First-principles data

Task: estimate the PBE+D3(BJ) result for P substituting for S (site 1 of 2) in 4H-SnS2 (space group P63mc) (1 in 16).
Answer: substitution energy E_sub 2.26 eV

Task: estimate the PW91 result for a (100) thin film of TaAl3 (around 8 angstroms thick, outermost aluminum swapped out for gallium).
Answer: theoretical electronic band gap 0.00 eV

Task: estimate the LDA (VWN) result for Nb2CN(10-10) (space group P-3m1) (5.2 Å thick film).
Answer: near-Fermi-level density of states (DOS, window half-width ≈ 0.2 eV) 0.430 states/eV per atom

Q: What does MS2 give for a neutral Ge-on-Hf antisite in HfGeO4 (space group Cmmm) (24-atom cell, from the pure elements) (remark: doubtful: it includes the strain energy of another functional's geometry)?
A: The defect formation energy is 6.15 eV.

Task: estimate the GGA-PBEsol result for a Ti-on-Fe substitution (site 2 of 2) in LaBiFe2O6 (space group R3) (dopant: Ti, 12.5%).
Answer: a-axis length 5.472 Å, c-axis length 13.33 Å, average bond length at the dopant site (6 nearest neighbors) 1.950 Å and relative change in volume per atom 1.878 %

Q: What does optB86b-vdW give for a neutral single vacancy in hexagonal-diamond Ge (space group P6_3/mmc) (36-atom supercell, referenced to the pure elements) (remark: doubtful: it includes the strain energy of another functional's geometry)?
A: The defect formation energy is 1.46 eV.
Experimentally, Ge (Fd-3m) has a vacancy formation energy of 2 eV (from quenched-in acceptor attributed to vacancy, quenching).

Q: What does GGA-PBEsol give for a (0001) film of Cu (about 14 Å thick, with Co for the outermost Cu)?
A: The near-Fermi-level density of states (DOS, window half-width ≈ 0.2 eV) is 0.738 states/eV per atom, the spin polarization near the Fermi level is -56.84 % and the largest single-site spin moment (m_max) is 1.833 μB.

Q: What does SCAN give for a neutral N interstitial in layered hexagonal AlN (space group P6_3/mmc) (Al-rich limit, 48-atom supercell) (remark: doubtful: it includes the strain energy of another functional's geometry)?
A: The defect formation energy is 7.72 eV.

Task: estimate the PBE+D3 result for a sheet of Cu3Bi2 (space group P-3m1) (3 layers).
Answer: work function Φ 4.11 eV

Q: What does GGA-PBE give for the (110) surface plane of purple gold (AuAl2) (10.7 Å thick film) (remark: doubtful)?
A: The near-Fermi-level density of states (DOS, window half-width ≈ 0.2 eV) is 0.345 states/eV per atom.

Task: estimate the GGA-PBE result for Li2Ag(11-20) (space group R3m) (4.4 Å thick film).
Answer: average distance from each atom to its closest neighbor 2.655 Å, geometric slab thickness excluding atomic radii 3.815 Å and minimum nearest-neighbour distance 2.599 Å

Q: What does r²SCAN give for a Nb-on-Te substitution in Li2ZrTeO6 (space group R3) (1 out of 4)?
A: The cell spin magnetic moment is 0.999 μB and the largest single-site spin moment (m_max) is 0.179 μB.

Task: estimate the r²SCAN result for the (110) surface of rock-salt SnTe (space group Fm-3m) (4.5 Å film).
Answer: ionization potential 4.76 eV

Q: What does r²SCAN give for a neutral Sn-on-Se antisite defect (next to 2 Sn and 1 Zr) in a sheet of Sn2ZrPtS4Se4 (36-atom supercell)?
A: The vertical height h between the lowest and highest atoms is 4.046 Å, the average outward displacement of the defect's nearest neighbors is 0.211 Å and the largest displacement of a host atom is 0.722 Å.

Task: estimate the GGA-PBE result for a neutral Cd vacancy (site 1 of 3) in Cd5ZnO6 (space group P-3m1) (36-atom supercell) (remark: doubtful: the moment doesn't fit the electron count, so bands are partly filled on this k-mesh).
Answer: cell spin magnetic moment 1.665 μB and largest single-site spin moment (m_max) 0.171 μB

Q: What does GGA-PBE give for a 2D slab of W2MoS3Se3 (remark: doubtful)?
A: The CBM depth below vacuum is 3.54 eV.